First-principles data

r2SCAN+SOC run on O4 W1 Zn1 (space group P2_1/c), (010) facet, 11.7 Å thick film finished: ionization energy = 7.61 eV
LDA run on ordered Fe2Se1.5S1.5 (space group R32) finished: net magnetic moment = 0.15 μB/atom
r²SCAN run on O5 Ru1 Sr3 (space group Immm) finished: density of states within about 0.4 eV of the Fermi level = 0.303 states/eV per atom, spin polarisation near the Fermi level = -35.43 %, largest spin moment on one atom = 0.753 μB
LDA run on ordered GaTe0.5S0.5 (space group P6_3mc), two-dimensional (2D) nanosheet, 2 monolayers (remark: doubtful) finished: ionization energy = 4.47 eV
OFR2 run on Ag2 Ga1 Mg6 (space group P-3m1), neutral Mg monovacancy (next to 3 Ag, 1 Ga and 10 Mg), 36-atom host supercell, chemical potentials taken from the elemental phases (remark: doubtful: it includes the strain energy of another functional's geometry) finished: formation energy = 0.48 eV
LDA run on CaCo2B2N (space group I4/mmm), (100) surface, 3.4 Å film finished: calculated band gap = 0.00 eV
PET-OMat-S (machine-learned potential) run on Ag3 N1 O3 Se1 (space group R3c), As replacing N, 1-in-4 replacement finished: substitution energy = -1.24 eV
r2SCANh run on Cl1 I1 Ta2 Te8 (space group P1) finished: calculated band gap = 0.70 eV